First-principles data

H-terminated InN(000-1), reaction SiH2(g) + H* → SiH3* (insertion in a surface bond) at a surface N atom, θ_H = 0.75 ML, cell area 1.30 nm² by r2SCAN+rVV10 -> formed Si-N bond length in the final state (FS) 1.74 Å, formed Si-H bond length in the final state (FS) 1.49 Å
α-quartz SiO2 (P3221), Sn on Si's site next to interstitial H, net spin 1 μB at charge 0 and 0 μB at charge -1 by HISS (remark: it has rearranged away from the named sites) -> configuration-coordinate difference ΔQ between the q = 0 and q = -1 equilibrium geometries 8.23 amu^½ Å, largest single-atom relaxation between charge states 0 and -1 0.53 Å
MgZn7Se8 (F-43m), Ge on Zn's site, an ordered alloy, on the 4b site with 4 Se neighbours at a mean 2.47 Å, in the growth that favours it most, with chemical potentials relative to the elements of 0 eV for Ge and -1.18 eV for Zn by r2SCAN with HSE06 band edges (remark: not checked against measurements) -> defect formation energy of the +2 charge state for EF at the valence band edge -1.06 eV, defect formation energy of the +1 charge state for EF at the valence band edge -0.11 eV, defect formation energy of the 0 charge state for EF at the valence band edge 1.18 eV, defect formation energy with EF halfway between the VBM and CBM 1.14 eV
CH3 adlayer on the Al/Cu-terminated (001) surface of η2-CuAl (axis setting b < c < a), in-plane cell area 1.23 nm² by rev-vdW-DF2 -> Φ(θ = 8.1 nm⁻²) 5.01 eV, layer-averaged Bader charge of the adsorbates at a surface density of 8.1 nm⁻² -0.67 e, Φ(θ = 8.9 nm⁻²) 4.76 eV, layer-averaged Bader charge of the adsorbates at a surface density of 8.9 nm⁻² -0.66 e
cubic NiAl (nickel monoaluminide) (#221), Os diffusion via vacancies, initial configuration Os on Al site plus V(Al), ground-state pair has Os shifted to the Ni site by DFT-r2SCAN (remark: not checked against measurements; a lower, disordered structure isn't counted; an upper bound; activation energies built on it missed their lab check) -> migration energy for three-dimensional diffusion 2.31 eV, energy of the highest solute–vacancy exchange transition state above the lowest-energy solute–vacancy pair 1.47 eV
F-43m GaSb host with aluminum incorporated at 3.12% of the gallium lattice positions (5.5×10²⁰ cm⁻³), neutral dopants in a periodic supercell, lattice constants fixed at the undoped r2SCAN+rVV10 values, without SOC by DFT-r2SCAN (remark: not checked against measurements) -> folding-corrected conduction band slope dE/dk relative to the undoped band's, at the energy one electron per dopant would fill up to 0.99, fraction of spectral weight remaining in the unfolded conduction band at the one-electron-per-dopant filling level 99 %, Al-projected weight of the conduction band at the EF expected for one electron per dopant 0.6 %, percentage contribution of the replaced atom to the undoped conduction band, at the level it would fill to if each dopant gave one electron 1.5 %
HfZrO4 (Pc), La on Hf's site next to a vacancy of O, an ordered alloy, in its lowest form at each charge by DFT-r2SCAN (remark: not checked against measurements) -> defect relaxation volume in charge state +1 at EF = E_VBM 9.0 Å^3, defect relaxation volume in charge state +1 at EF = E_CBM 11.1 Å^3, change in formation energy per unit tensile biaxial strain in the (001) plane for charge state +1 with the Fermi level at the valence band maximum -128 meV/%, linear coefficient of E_f(ε) for uniaxial stress in the [100] direction, ε > 0 in tension, charge state +1, εF at the VBM -84 meV/%
hydroxylated rutile SnO2(110) (4.7 terminal OH nm⁻², 4.7 bridging OH nm⁻²), reaction OH* + AcOH → OAc* + H2O (surface group's replacement), A = 1.29 nm² per surface cell by rev-vdW-DF2//r2SCAN+rVV10 (remark: not checked against measurements; sensitive to the slab's thickness) -> energy barrier measured from the adsorbed state 0.99 eV, apparent activation energy (TS relative to the separated reactants) 0.30 eV, reverse barrier from the adsorbed products 0.63 eV
the reaction Si2H6* → 2 SiH3* on Ni/Si-terminated NiSi(111) precovered with 1.3 iPr-amd per nm², 1.54 nm² cell, iPr-amd: N,N'-diisopropylacetamidinate by RPBE//rev-vdW-DF2 -> transition-state energy relative to the separately adsorbed products 1.97 eV
the reaction CH3CH(CH3)OH* → CH3CH(CH3)O* + H* on Ru(0001) precovered with 1.3 dmbd per nm², 1.59 nm² cell, dmbd: 2,3-dimethylbutadiene by harmonic transition-state theory on optB88-vdW//rev-vdW-DF2 (remark: the same calculation in rev-vdW-DF2 missed its lab check on clean surfaces' barriers; may be too fast, as any rise to the separated fragments isn't counted) -> log10 kf(200 °C) in s⁻¹ 10.2, log10 kf(300 °C) in s⁻¹ 10.7, log10 kf(400 °C) in s⁻¹ 11.0
product complex of the gas-phase ligand exchange Ir(acac)(cod) + AlI3 → Ir(cod)I + Al(acac)I2, singlet; acac: acetylacetonate, cod: 1,5-cyclooctadiene by ωB97X-D3(BJ) -> aluminum–oxygen distance for the bond that the reaction forms 1.81 Å, Mayer bond index of the Al-O bond that the reaction creates 1.60
layered hexagonal (held flat) AlN with Ca on 16.7% of the cation sites and Ti on 16.7% of the cation sites, clamped to the wurtzite phase's (0001) plane at +2% biaxial strain, one quasi-random Al32Ca8Ti8N48 cell by DFT-PBEsol (remark: not checked against measurements) -> a 3.320 Å, c-axis lattice constant 4.435 Å
SiH2I2* → SiH2I* + I* on the Si-terminated CoSi2(111) surface with 1.8 PF3/nm² preadsorbed, in-plane cell area 1.12 nm² by RPBE//rev-vdW-DF2 (remark: any barrier to entering the layer is left out) -> energy of the activated complex relative to the reactant in the gas phase 0.90 eV
4H-silicon carbide (#186), S_C-V_C associate, at two h-type C lattice sites, spin moment 1 μB in the +1 charge state and 0 μB in the 0 charge state by DFT-HSE06 (remark: such energies were too low in their lab check) -> vertical photoluminescence energy for electron capture at charge +1 0.94 eV, E_abs for electron photoemission to the conduction band from q = 0 (vertical) 1.99 eV, vertical emission energy for radiative hole capture at charge state 0 1.15 eV, vertical photoionisation energy for hole release from charge state +1 2.20 eV
the reaction SiH3CH3* → SiH2CH3* + H* on Si-terminated NiSi2(111) precovered with 1.7 PF3 per nm², 1.15 nm² cell by rev-vdW-DF2 (remark: this method missed its lab check on clean surfaces' barriers) -> forward activation barrier from the adsorbed reactant 0.81 eV, energy of the activated complex relative to the reactant in the gas phase 0.48 eV, ETS(covered) − ETS(clean), both relative to the gas phase 0.03 eV
amorphous In-Ga-Zn oxide (In:Ga:Zn = 2:1:1), O atom (of a hydroxyl; neighbours In at 2.18 Å (which has 5 O), In at 2.30 Å (6 O), In at 2.31 Å (5 O); H at 0.973 Å; 0.97 Å from the defect) at an O vacancy holding two H (charge +2; as one H on metal and a hydroxyl; the missing O was bonded to 1 In, 2 Ga and 1 Zn; nearest metals Ga at 1.7 Å, Zn at 2.0 Å, In at 2.2 Å, Ga at 2.9 Å and In at 3.8 Å) by HSE06 on r2SCAN geometries (remark: such values missed their lab check; a learned potential made the glass) -> C_Q(¹⁷O) -6.41 MHz, EFG asymmetry parameter η 0.46
trigonal Ta2N (ditantalum nitride) (#162), Na impurity, chemical-potential range limited by precipitation of the pure elements or by vacancies forming spontaneously, without other compounds as competing phases by optB86b-vdW on r2SCAN geometries (remark: not checked against measurements) -> Q_int (equilibrium, Ta-rich, from the most stable site) 6.76 eV, Q_int (equilibrium, N-rich, from the most stable site) 8.31 eV
ruthenocene adsorbed on clean InAs(110), not dissociated, surface concentration 0.64E14 cm-2 by RPBE-D3//r2SCAN+rVV10 (remark: the same calculation in r2SCAN+rVV10 missed its lab check) -> adsorption energy (negative if bound) -0.60 eV
Si(100)-(2×1), with one OH and one H on each dimer, and every OH on the same side of the row, reaction O-H* + O-SiH3* → (O)2SiH2* + H2 (later ligand exchange; following O-H* + SiH3(NiPr2) → O-SiH3* + HNiPr2; the grafted Si is bonded to one O of the surface), 1.18 nm² cell by r2SCAN+rVV10 -> ZPE correction to the activation barrier -0.08 eV
Be-substituted GaAlAs2 (P-4m2, 3.12% of Al atoms replaced, dopant density 3.4×10²⁰ cm⁻³), ordered alloy phase, periodic dopants in the neutral charge state, undoped r2SCAN lattice vectors, spin-orbit effects omitted by LAK on r2SCAN geometries (remark: not checked against measurements) -> EV − EF 0.120 eV, conduction band minimum relative to the Fermi level 1.905 eV
Mo2C (Pbcn), Bi on Mo's site by DFT-r2SCAN (remark: not checked against measurements) -> solution energy of Bi relative to bulk Bi and bulk Mo 5.42 eV
Nb/RuAl(110) (single adatom, bare surface) by rev-vdW-DF2 -> adatom–Ru bond length (shortest) at the most stable site 2.31 Å, perpendicular height over the clean surface's highest atom, in the most favorable site 1.73 Å, Bader charge in the ground-state adsorption site 0.34 e, adatom spin moment magnitude (Hirshfeld) at the preferred adsorption site 0.00 μB
gas-phase reaction e + BCl2(NC4H8) → BCl2 + NC4H8⁺ + 2e with rearrangement of the cation, ligand: pyrrolidino by B2GP-PLYP-D3(BJ)//ωB97X-D3(BJ) (remark: not checked against measurements) -> thermochemical onset at 0 K 10.58 eV
non-crystalline In-Ga oxide of metal composition In:Ga = 1:5, O atom (of a hydroxyl; neighbours Ga at 2.10 Å (which has 6 O), In at 2.13 Å (6 O), In at 2.33 Å (5 O); H at 0.980 Å; 0.98 Å from the defect) at interstitial H (charge +1; as a hydroxyl; nearest metals Ga at 2.3 Å, In at 2.4 Å, Ga at 2.5 Å, In at 2.7 Å and Ga at 2.8 Å) by HSE06 ΔSCF on r2SCAN geometries (remark: a learned potential made the glass; without the cell's charged background, about 0.2 eV higher per unit of positive charge) -> O 1s chemical shift in binding energy, referenced to the average of all O sites in the defect-free film 1.27 eV